First-principles data

A surface Zn atom (bonded to 4 O; 1.3 Å below the adsorbate-free surface's top heavy atom; one of 3 alike) beside reacted GaMe3 (split into C2H6Ga (on O) and CH3 (on Zn)) on hydroxyl-terminated wurtzite ZnO(0001) with bridging OH at a surface density of 5.6 nm⁻² (surface concentration Γ = 0.92 nm⁻²) was studied in r2SCAN ΔSCF on r2SCAN+rVV10 geometries (remark: its lab check passed, but had no case like this; the slab has an unscreened polarization field; the slab's own field lowers the top's lines by roughly 0.2 eV against the substrate's; other products may be lower), where its Zn 2p3/2 binding energy shift relative to the substrate peak equals 0.63 eV and its initial-state Zn 2p3/2 chemical shift referenced to the substrate signal equals 0.45 eV.
Within LAK, AgBi6S9 in C2/m, monoclinic (at the r2SCAN equilibrium geometry, lattice constants ordered b < a < c) (remark: without dispersion, so weakly bound layers or chains may lie too far apart) is found to have a constant-mean-free-path ρλ (harmonic mean over the three principal axes) of 67.0 ×10⁻¹⁶ Ω m².
Within DD-RSH-CAM, an interstitial iron atom in t-hafnium dioxide (remark: a lower state may be missing; less sure for a partly filled d or f shell; this method missed its lab check) is found to have a (+1/0) CTL above the VBM of 6.86 eV and a (+1/0) CTL below the CBM of 0.46 eV.
Within r2SCAN, an In atom (bonded to 5 O; to 6 O without the defect; 3.66 Å from the defect) at an O vacancy (charge +2; the missing O was bonded to 2 In and 2 Zn; nearest metals Zn at 2.1 Å, In at 2.1 Å, In at 2.5 Å, Zn at 2.7 Å and Zn at 3.3 Å) in amorphous In-Ga-Zn oxide (In:Ga:Zn = 1:1:2) (remark: not checked against measurements; a learned potential made the glass; without the cell's charged background, about 0.2 eV higher per unit of positive charge; with the core hole its sign may differ) is found to have an initial-state In 1s binding energy relative to the average for indium in the defect-free film of 0.28 eV and an initial-state chemical shift of the In 1s XPS binding energy from the same atom's defect-free value of 0.29 eV.
A Ga atom (bonded to 4 O; 3.41 Å from the defect) at an O vacancy holding two H (charge 0; as two H on metals; the missing O was bonded to 2 Ga and 2 Zn; nearest metals Ga at 1.9 Å, Zn at 2.3 Å, Zn at 2.7 Å, Zn at 3.0 Å and Ga at 3.0 Å) in Ga-Zn-O in the amorphous phase (Ga:Zn at. ratio 1:1) was studied in r2SCAN (remark: such values missed their lab check; a learned potential made the glass), where its ⁷¹Ga quadrupolar coupling constant C_Q equals 19.4 MHz and its asymmetry parameter of the nuclear quadrupole interaction equals 0.51.
Bi-substituted 3C-SiC (F-43m) at a doping level of 1.5×10²¹ atoms/cm³ (3.12% of C lattice positions) (periodic dopants in charge state q = 0, undoped lattice parameters from r2SCAN, w/o SOC) was studied in r2SCAN (remark: not checked against measurements; the valence band edge is ill-defined), where its dopant-induced energy shift of the lowest-lying state split from the valence-band edge equals -0.416 eV, its spectral weight carried by the lowest component of the split valence band maximum equals 56 %, its doping shift ΔE_v of the second-lowest-energy component of the split VB edge equals 0.608 eV and its spectral weight of the second-lowest VBM-derived level equals 40 %.
Within r2SCAN, an aluminum-for-nitrogen substitution in W2N (ditungsten nitride) in I41/amd, tetragonal (remark: not checked against measurements; the host's order may not be its lowest; the ideal crystal is unstable in this method) is found to have an Al impurity formation energy, referenced to bulk Al and N2 of 6.32 eV.
Al(dmap) adsorbed on Al/Ni-terminated NiAl(110) (dmap: 1-dimethylamino-2-propoxide) was studied in r2SCAN+rVV10//rev-vdW-DF2 (remark: the same calculation in rev-vdW-DF2 missed its lab check), where its E_form (ref. Al(s), CH4(g), H2O(g), NH3(g), H2(g)) equals 2.25 eV.
anatase TiO2 with 1 Al for Ti and 1 interstitial H in 16 formula units (lowest arrangement found, stress-free, space group P1, the ideal anatase cell's axes a ≤ b) was studied in PBEsol on r2SCAN+rVV10 geometries (remark: not checked against measurements), where its average Born effective charge of Ti along the a axis equals 6.45 e, its mean Born effective charge Z*_bb of Ti equals 6.33 e, its site-averaged BEC of Ti along c equals 5.55 e, its average Born effective charge of Al along the a axis equals 3.71 e, its mean Born effective charge Z*_bb of Al equals 3.40 e and its site-averaged BEC of Al along c equals 3.62 e.
The reaction Co(CO)3(NO) → Co(CO)2(NO)* + CO on methylated amorphous SiO2 (a model of SiOCH), with 2.8 Si-CH3 and 1.4 OH per nm² (1.45 nm² cell, gas at 10 Pa) was studied in transition-state theory on optB88-vdW//r2SCAN+rVV10 (remark: not checked against measurements; one patch of a glass that a learned potential made; the slab may have a lower form), where its −k_B d ln k_des/d(1/T) of the gaseous product at 250 °C equals 0.37 eV and its log10[k_des(product) (s⁻¹)] at 250 °C equals 11.1.
H-doped SnO2 (P42/mnm, 2.08% of O sites substituted, 1.1×10²¹ cm⁻³) (periodic dopants in charge state q = 0, undoped lattice parameters from r2SCAN, w/o SOC) was studied in HSE06 on r2SCAN geometries (remark: this method missed its lab check), where its calculated doping-induced band gap change between the host-like band edges equals 0.170 eV.
the gas-phase reaction TiCl3(OSiH3) → TiCl3 + OSiH3 was studied in a collision-limit estimate on CCSD(T)//PBE0-D3(BJ) (remark: not checked against measurements), where its log10 of the upper limit to the high-pressure-limit rate constant (s⁻¹) at 200 °C equals -33.1, its log10 of the upper limit to the high-pressure-limit rate constant (s⁻¹) at 300 °C equals -24.1 and its log10 of the upper limit to the high-pressure-limit rate constant (s⁻¹) at 400 °C equals -17.7.
Within r2SCAN+rVV10, SrTiO3 perovskite (1 W_Ti + 1 Sr vacancy per 8 f.u.) (lowest arrangement found, stress-free, space group R3, pseudocubic axes a ≤ b ≤ c) (remark: not checked against measurements; omits the quantum motion that keeps real SrTiO3 non-polar; includes local shifts around the defects) is found to have an average polar displacement of Ti along a of 0.058 Å, a mean Ti polar displacement along the b axis of 0.058 Å and a mean Ti polar displacement along the c axis of 0.058 Å.
Within PBE0-D3(BJ)//ωB97X-D3(BJ), the gas-phase dissociative electron attachment e⁻ + Si(OH)(OEt)3 → Si(OH)(OEt)2⁻ + OEt (remark: not checked against measurements; a structure keeps a stray imaginary mode) is found to have an E_th (thermochemical, 0 K) of 3.69 eV.
The reaction Hf(NMe2)4 → C8H23HfN4* + H* (by C-H scission; Hf(NMe2)4 = tetrakis(dimethylamido)hafnium) at a full inhibitor layer of 3-hexyne (bound by hexyne → C6H9* + ½ H2; 3.4 per nm²), less one molecule per cell, on bare Co(0001) surface (1.47 nm² supercell, gas pressure 10 Pa) was studied in transition-state theory on optB88-vdW//r2SCAN+rVV10 (remark: not checked against measurements; with estimated vibrations), where its activation energy of the reaction from the adsorbed state, from the local Arrhenius slope at 250 °C equals 0.96 eV, its log10[k(250 °C)/s⁻¹] for the adsorbed precursor state reacting equals 0.6, its log10 of the rate constant of the reverse reaction in s⁻¹ at 250 °C equals 8.7 and its log10 of the reaction probability per impingement at T = 250 °C equals -9.5.
Within r2SCAN, an interstitial chlorine atom in B3 aluminium phosphide is found to have a QTAIM charge of the Cl atom with the defect in the +1 charge state of -0.75 e and a QTAIM charge of the Cl atom with the defect in the -1 charge state of -1.04 e.